First-principles data

Within r²SCAN+rVV10, an unsupported (111) nanosheet comprising 6 cationic layers of m-Hf$_{0.5}$Zr$_{0.5}$O$_{2}$ (P21/c) (Hf and Zr in alternate planes, bare, doped with 1 Ge for Hf per 49 Å² cell, dopants in the middle layers) (remark: not checked against measurements) is found to have a Ge doping energy ΔE with uptake of GeO$_{2}$ (rutile) and release of HfO$_{2}$ (monoclinic) of 1.132 eV per Ge and an absolute value of the change in the vacuum potential jump on dopant incorporation of 0.21 eV.